Computed values

Experimentally, AgO (P21/c) has a density of 7.483 g/cm³ (298 K). When tetragonal AgO is calculated with r²SCAN, the density is 7.65 g/cm³, the energy above competing phases is -33 meV/atom and the cohesive energy is 3.01 eV/atom.